Q: What does PET-OMAD-S (machine-learned potential) give for AgCd2AlTe4 in #121 (+3% (001) biaxial strain)?
A: The lowest optical phonon at the zone centre (negative if imaginary) is 34.83 cm⁻¹.

Q: What does HSE06 give for Fe3Co4Ge in #123?
A: The lowest optical phonon at the zone centre (negative if imaginary) is 168.6 cm⁻¹.

Task: estimate the r2SCAN+D3(BJ) result for BaRaCaSeO6 in #216 (cell parameters taken from BaRaCaTeO6).
Answer: lowest optical phonon at the zone centre (negative if imaginary) 95.86 cm⁻¹, mean electronic relative permittivity 3.880, long-wavelength refractive index (mean over directions) 1.970 and birefringence (extraordinary less ordinary index) 0.000

Task: estimate the PBEsol result for B7P2N3Sb2 in #160.
Answer: lowest optical phonon at the zone centre (negative if imaginary) 42.97 cm⁻¹

Task: estimate the HISS result for MnRhCoSi in #216.
Answer: lowest optical phonon at the zone centre (negative if imaginary) 223.5 cm⁻¹

Q: What does MACE-MPA-0 (machine-learned potential) give for Pb4SnTe5 in #166 (-1% (0001) biaxial strain)?
A: The lowest optical phonon at the zone centre (negative if imaginary) is 29.19 cm⁻¹.

Q: What does PET-MAD-S 1.6 (machine-learned potential) give for ZrNb3C2P2 in #156 (cell parameters taken from TiNb3C2P2)?
A: The lowest optical phonon at the zone centre (negative if imaginary) is 123.2 cm⁻¹.

Q: What does MACE-MPA-0 (machine-learned potential) give for Ba2AlNbO6 in P4/mmm?
A: The lowest optical phonon at the zone centre (negative if imaginary) is 61.04 cm⁻¹.

Task: estimate the PBEsol result for Ca2AgAuO4 in #12.
Answer: lowest optical phonon at the zone centre (negative if imaginary) 80.27 cm⁻¹

Task: estimate the r2SCAN result for LaMnSi in #129 (remark: doubtful: it relaxed to a cell whose proportions differ from the given one's by over 8%).
Answer: lowest optical phonon at the zone centre (negative if imaginary) 102.2 cm⁻¹

Task: estimate the SG4 result for NaTlSe2S in #8.
Answer: lowest optical phonon at the zone centre (negative if imaginary) 48.28 cm⁻¹

Q: What does r2SCAN give for FeCo3Ga4 in P4/mmm (remark: doubtful: the cells may be in different spin or electronic states, so their differences needn't come from the stated change)?
A: The lowest optical phonon at the zone centre (negative if imaginary) is 87.12 cm⁻¹.

Q: What does HSE06 give for Sr2PtH4 in #139 (+2% (001) biaxial strain)?
A: The lowest optical phonon at the zone centre (negative if imaginary) is 76.18 cm⁻¹.

Q: What does LDA give for PbLa2SnO6 in #146?
A: The lowest optical phonon at the zone centre (negative if imaginary) is 93.95 cm⁻¹.

Task: estimate the PBEsol result for MoCoRh5Al in #47.
Answer: lowest optical phonon at the zone centre (negative if imaginary) 126.1 cm⁻¹

Q: What does LDA give for PtAs2O2 in #166 (pressurized to 3 GPa)?
A: The lowest optical phonon at the zone centre (negative if imaginary) is 26.27 cm⁻¹.